Calculated properties

With HSE06 on r²SCAN geometries, we obtain for an In atom (with a share of the trapped electrons; neighbours O at 2.12, 2.29 and 2.41 Å; nearest metal Ga at 3.07 Å; 4.04 Å from the defect) at interstitial H (charge -1; as a hydroxyl; nearest metals Ga at 2.4 Å, Zn at 2.5 Å, Ga at 3.1 Å, Ga at 3.6 Å and Zn at 3.6 Å) in amorphous InGaZnO4 of low density (5.24 g/cm³) (remark: such values missed their lab check, which had only other elements; a learned potential made the glass; it may ionize in a larger cell; metals trap two of the electrons, and in HSE06 such forms are almost never as stable as charge +1; includes a lasting rearrangement of the glass) a ¹¹⁵In quadrupole coupling C_Q (eQV_zz/h) of -315 MHz and a η_Q of 0.72.
With HSE06 on r²SCAN geometries, we obtain for an In atom (bonded to 6 O; 2.61 Å from the defect) at an O vacancy holding one H (charge +1; as H on metal; the missing O was bonded to 3 In and 1 Zn; nearest metals Zn at 1.7 Å, In at 2.2 Å, In at 2.5 Å, In at 2.6 Å and In at 3.4 Å) in amorphous multicomponent oxide with In, Ga and Zn cations in a mole ratio of 3:1:2 (remark: such values missed their lab check, which had only other elements; a learned potential made the glass; includes a lasting rearrangement of the glass) a ¹¹⁵In quadrupole coupling C_Q (eQV_zz/h) of 186 MHz.
With HSE06 on r²SCAN geometries, we obtain for an In atom (bonded to 6 O; 2.84 Å from the defect) at interstitial H (charge -1; as H on metal; nearest metals In at 1.9 Å, In at 1.9 Å, In at 2.8 Å, In at 3.0 Å and In at 3.3 Å) in amorphous In-Ga-O with In:Ga = 2:1 (remark: such values missed their lab check, which had only other elements; a learned potential made the glass; usually not the lowest form at this charge; includes a lasting rearrangement of the glass) a ¹¹⁵In quadrupole coupling C_Q (eQV_zz/h) of -289 MHz.
Calculations on an In atom (bonded to 6 O at 2.10 to 2.52 Å) in amorphous multicomponent oxide with In, Ga and Zn cations in a mole ratio of 5:1:3 (defect-free, quenched sample 1) with r²SCAN with semicore states (remark: such values missed their lab check, which had only other elements; a learned potential made the glass) yield a ¹¹⁵In quadrupole coupling C_Q (eQV_zz/h) of 287 MHz.
With r2SCAN, we obtain for an In atom (bonded to 5 O; 3.14 Å from the defect) at an O vacancy holding one H (charge +1; as H on metal; the missing O was bonded to 2 In and 1 Zn; nearest metals In at 2.0 Å, Zn at 2.1 Å, In at 2.2 Å, In at 3.1 Å and Zn at 3.7 Å) in amorphous In-Zn-O with In:Zn = 1:1 (remark: such values missed their lab check, which had only other elements; a learned potential made the glass) a ¹¹⁵In quadrupole coupling C_Q (eQV_zz/h) of -236 MHz and a η_Q of 0.59.
With r2SCAN, we obtain for an In atom (bonded to 5 O at 2.03 to 2.20 Å) in amorphous multicomponent oxide with In, Ga and Zn cations in a mole ratio of 10:1:1 (defect-free, quenched sample 4) (remark: such values missed their lab check, which had only other elements; a learned potential made the glass) a ¹¹⁵In quadrupole coupling C_Q (eQV_zz/h) of -190 MHz and a η_Q of 0.77.
With r2SCAN, we obtain for an In atom (bonded to 6 O; 3.60 Å from the defect) at an O vacancy (charge +2; the missing O was bonded to 3 In; nearest metals In at 2.2 Å, In at 2.4 Å, In at 2.6 Å, In at 3.2 Å and In at 3.6 Å) in In2O3 in the amorphous state (remark: such values missed their lab check, which had only other elements; a learned potential made the glass) a ¹¹⁵In quadrupole coupling C_Q (eQV_zz/h) of 218 MHz and a η_Q of 0.58.
Calculations on an In atom (with a share of the trapped electrons; neighbours O at 2.15, 2.22, 2.26, 2.27 and 2.30 Å; nearest metal In at 2.81 Å; 2.7 Å from the defect) at interstitial H (charge -1; as a hydroxyl; nearest metals Zn at 2.3 Å, Ga at 2.5 Å, In at 2.7 Å, In at 2.7 Å and In at 2.7 Å) in amorphous multicomponent oxide with In, Ga and Zn cations in a mole ratio of 3:2:1 with r2SCAN (remark: such values missed their lab check, which had only other elements; a learned potential made the glass; it may ionize in a larger cell; metals trap two of the electrons, and in HSE06 such forms are almost never as stable as charge +1; includes a lasting rearrangement of the glass) yield a ¹¹⁵In quadrupole coupling C_Q (eQV_zz/h) of 165 MHz and a η_Q of 0.46.
With HSE06 on r²SCAN geometries, we obtain for an In atom (bonded to 6 O at 2.10 to 2.22 Å) in amorphous In-Zn oxide (In:Zn = 2:1) (defect-free, quenched sample 1) (remark: such values missed their lab check, which had only other elements; a learned potential made the glass) a ¹¹⁵In quadrupole coupling C_Q (eQV_zz/h) of -113 MHz.
Calculations on an In atom (bonded to 5 O; 3.91 Å from the defect) at an O vacancy holding one H (charge +1; as H on metal; the missing O was bonded to 2 In and 2 Zn; nearest metals Zn at 2.2 Å, In at 2.2 Å, Zn at 2.6 Å, Zn at 2.6 Å and In at 2.7 Å) in amorphous multicomponent oxide with In, Ga and Zn cations in a mole ratio of 5:1:6 with r2SCAN (remark: such values missed their lab check, which had only other elements; a learned potential made the glass) yield a ¹¹⁵In quadrupole coupling C_Q (eQV_zz/h) of 196 MHz and a η_Q of 0.84.
With r²SCAN with semicore states, we obtain for an In atom (bonded to 5 O at 2.02 to 2.23 Å) in amorphous multicomponent oxide with In, Ga and Zn cations in a mole ratio of 2:1:1 (defect-free, quenched sample 6) (remark: such values missed their lab check, which had only other elements; a learned potential made the glass) a ¹¹⁵In quadrupole coupling C_Q (eQV_zz/h) of 302 MHz.
With r2SCAN, we obtain for an In atom (bonded to 6 O; 3.91 Å from the defect) at interstitial H (charge +1; as a hydroxyl; nearest metals Ga at 2.4 Å, Zn at 2.5 Å, Ga at 2.5 Å, Ga at 2.8 Å and In at 2.9 Å) in amorphous multicomponent oxide with In, Ga and Zn cations in a mole ratio of 2:2:1 (remark: such values missed their lab check, which had only other elements; a learned potential made the glass; includes a lasting rearrangement of the glass; the sign means little, as η is near 1) a ¹¹⁵In quadrupole coupling C_Q (eQV_zz/h) of -120 MHz and a η_Q of 0.98.
Calculations on an In atom (bonded to 6 O at 2.06 to 2.44 Å) in amorphous multicomponent oxide with In, Ga and Zn cations in a mole ratio of 1:1:2 (defect-free, quenched sample 4) with HSE06 on r²SCAN geometries (remark: such values missed their lab check, which had only other elements; a learned potential made the glass) yield a ¹¹⁵In quadrupole coupling C_Q (eQV_zz/h) of 223 MHz.
With HSE06 on r²SCAN geometries, we obtain for an In atom (bonded to 5 O at 2.05 to 2.20 Å) in amorphous In-Ga-O with In:Ga = 1:1 (defect-free, quenched sample 2) (remark: such values missed their lab check, which had only other elements; a learned potential made the glass) a ¹¹⁵In quadrupole coupling C_Q (eQV_zz/h) of -150 MHz.
Calculations on an In atom (bonded to 5 O at 2.03 to 2.21 Å) in amorphous multicomponent oxide with In, Ga and Zn cations in a mole ratio of 4:2:3 (defect-free, quenched sample 5) with r2SCAN (remark: such values missed their lab check, which had only other elements; a learned potential made the glass) yield a ¹¹⁵In quadrupole coupling C_Q (eQV_zz/h) of -219 MHz and a η_Q of 0.49.
Calculations on an In atom (bonded to 5 O; 3.03 Å from the defect) at interstitial H (charge +1; as a hydroxyl; nearest metals In at 2.7 Å, In at 2.8 Å, In at 2.8 Å, In at 3.0 Å and In at 3.0 Å) in amorphous In-Ga-O with In:Ga = 3:1 with LAK on r²SCAN geometries (remark: such values missed their lab check, which had only other elements; a learned potential made the glass; includes a lasting rearrangement of the glass) yield a ¹¹⁵In quadrupole coupling C_Q (eQV_zz/h) of 122 MHz.